Simulation summary

| Formula | Space group | Functional | Calculated optical band gap (G0W0-BSE) [eV] | Lowest direct exciton energy (G0W0+BSE) [eV] | Calculated exciton binding energy included in the optical gap [eV] |
|---|---|---|---|---|---|
| lutetium(III) chloride | P6_3/mmc | G0W0 with the Bethe-Salpeter equation (from r2SCAN) | 5.41 | 5.41 | 1.09 |
| Ti(NO3)4 | P21/c | G0W0 with the Bethe-Salpeter equation (from r2SCAN) | 3.47 | 3.48 | 2.63 |